First-principles data

CdHgBeTe3 (space group P3m1), (11-20) surface, 6.7 Å film | SevenNet-l3i5+D3(BJ) (machine-learned potential) | specific surface energy 0.29 J/m2
zinc-blende cadmium sulphide, P atom occupying a S lattice site, 1 in 16 | GGA-PBEsol (remark: doubtful) | substitutional energy 2.50 eV
AlBP2 (space group C2/m), (100) surface, 17.6 Å film | LDA | vacuum work function 5.51 eV
C6Hf2Si3Ti (space group Cm) | PET-MAD-S 1.6+D3(BJ) (machine-learned potential) | formation energy per atom -0.17 eV atom⁻¹